Simulation summary

[ωB97M-V/SMD//B3LYP-D4] Si–Si bond scission by aqueous HF2⁻ in SiH2(OH)-Si(SiH3)2GeH3 (SiGe cluster model), explicit solvation by 3 further H2O, 1 mol dm⁻³ etchant, by an associative mechanism (remark: this method missed its lab check; rough, as its top isn't a saddle): gas-phase electronic part of the Gibbs energy barrier at 25 °C = 48.0 kJ/mol, continuum solvation part of the Gibbs energy barrier at 25 °C = -28.8 kJ/mol, zero-point part of the Gibbs energy barrier at 25 °C = 5.7 kJ/mol, thermal enthalpy part of the Gibbs energy barrier at 25 °C = 3.4 kJ/mol, entropic (-TΔS) part of the Gibbs energy barrier at 25 °C = 46.4 kJ/mol
[ωB97M-V/SMD//B3LYP-D4] aqueous cleavage of the Si-C bond of Si(OH)3-CH2OH (a cluster model of a low-k film, as made or after a plasma) by HF2⁻, explicit solvation by 3 further H2O, 1 mol dm⁻³ etchant, by an associative mechanism (remark: this method missed its lab check; B3LYP-D4 and ωB97M-V disagree, so the saddle may be misplaced): gas-phase electronic part of the Gibbs energy barrier at 25 °C = 11.1 kJ/mol, continuum solvation part of the Gibbs energy barrier at 25 °C = 68.5 kJ/mol, zero-point part of the Gibbs energy barrier at 25 °C = 4.8 kJ/mol, thermal enthalpy part of the Gibbs energy barrier at 25 °C = 1.2 kJ/mol, entropic (-TΔS) part of the Gibbs energy barrier at 25 °C = 48.3 kJ/mol
[ωB97M-V/SMD//B3LYP-D4] wet-etch step in which aqueous OH⁻ breaks the Ge-Te bond of the GeTe cluster model GeH2(OH)-TeGeH3, with 3 extra water molecules treated explicitly, 1 mol L⁻¹ etchant, direct pathway involving no adduct (remark: this method missed its lab check): gas-phase electronic part of the Gibbs energy barrier at 25 °C = -100.3 kJ/mol, continuum solvation part of the Gibbs energy barrier at 25 °C = 77.8 kJ/mol, zero-point part of the Gibbs energy barrier at 25 °C = 11.1 kJ/mol, thermal enthalpy part of the Gibbs energy barrier at 25 °C = -3.3 kJ/mol, entropic (-TΔS) part of the Gibbs energy barrier at 25 °C = 61.8 kJ/mol
[ωB97M-V/SMD//B3LYP-D4] aqueous cleavage of the Sb-O bond of Sb(OH)2-OSb(OH)2 (a cluster model of the native oxide of a III-V compound of Sb) by H2O2 (keeping its O-O bond), explicit solvation by 3 further H2O, 1 mol dm⁻³ etchant, by an associative mechanism (remark: this method missed its lab check): gas-phase electronic part of the Gibbs energy barrier at 25 °C = -77.5 kJ/mol, continuum solvation part of the Gibbs energy barrier at 25 °C = 91.3 kJ/mol, zero-point part of the Gibbs energy barrier at 25 °C = 0.3 kJ/mol, thermal enthalpy part of the Gibbs energy barrier at 25 °C = -5.5 kJ/mol, entropic (-TΔS) part of the Gibbs energy barrier at 25 °C = 67.1 kJ/mol
[ωB97M-V/SMD//B3LYP-D4] HF2⁻-mediated Si–N bond breaking in the Si(NHSiH3)(OH)2-NHSiH3 cluster model of silicon nitride in water, explicit solvation by 3 further H2O, 1 mol dm⁻³ etchant, by an associative mechanism (remark: this method missed its lab check; ωB97M-V's Si-N barriers are far below those from measured etch rates): gas-phase electronic part of the Gibbs energy barrier at 25 °C = -66.1 kJ/mol, continuum solvation part of the Gibbs energy barrier at 25 °C = 41.8 kJ/mol, zero-point part of the Gibbs energy barrier at 25 °C = 20.1 kJ/mol, thermal enthalpy part of the Gibbs energy barrier at 25 °C = -3.2 kJ/mol, entropic (-TΔS) part of the Gibbs energy barrier at 25 °C = 61.8 kJ/mol
[ωB97M-V/SMD//B3LYP-D4] aqueous cleavage of the Si-O bond of Si(OSi(OH)3)2F-OSi(OH)3 (a cluster model of SiO2) by acid hydrolysis with H3O⁺, explicit solvation by 3 further H2O, 1 mol dm⁻³ etchant, by an associative mechanism (remark: this method missed its lab check; probably too high, as the hydronium must stay beside the bond): gas-phase electronic part of the Gibbs energy barrier at 25 °C = -60.8 kJ/mol, continuum solvation part of the Gibbs energy barrier at 25 °C = 77.9 kJ/mol, zero-point part of the Gibbs energy barrier at 25 °C = 12.6 kJ/mol, thermal enthalpy part of the Gibbs energy barrier at 25 °C = -6.1 kJ/mol, entropic (-TΔS) part of the Gibbs energy barrier at 25 °C = 69.8 kJ/mol
[ωB97M-V/SMD//B3LYP-D4] HF2⁻-mediated Si–N bond breaking in the Si(NH2)3-NHSi(NH2)3 cluster model of silicon nitride in water, explicit solvation by 3 further H2O, 1 mol dm⁻³ etchant, by an associative mechanism (remark: this method missed its lab check; probably overstates the barrier, as another protonated group would leave first; ωB97M-V's Si-N barriers are far below those from measured etch rates): gas-phase electronic part of the Gibbs energy barrier at 25 °C = 16.2 kJ/mol, continuum solvation part of the Gibbs energy barrier at 25 °C = 52.1 kJ/mol, zero-point part of the Gibbs energy barrier at 25 °C = -13.5 kJ/mol, thermal enthalpy part of the Gibbs energy barrier at 25 °C = -1.3 kJ/mol, entropic (-TΔS) part of the Gibbs energy barrier at 25 °C = 2.8 kJ/mol
[ωB97M-V/SMD//B3LYP-D4] aqueous GeH(GeH3)2–H + H2O reaction (Ge–H cleavage, germanium cluster model), no further explicit waters, etchant at 1 mol/L, direct path with no adduct (remark: this method missed its lab check; ωB97M-V's barriers for Ge and SiGe are far above those from measured etch rates): gas-phase electronic part of the Gibbs energy barrier at 25 °C = 193.3 kJ/mol, continuum solvation part of the Gibbs energy barrier at 25 °C = -0.4 kJ/mol, zero-point part of the Gibbs energy barrier at 25 °C = -5.2 kJ/mol, thermal enthalpy part of the Gibbs energy barrier at 25 °C = -2.4 kJ/mol, entropic (-TΔS) part of the Gibbs energy barrier at 25 °C = 27.1 kJ/mol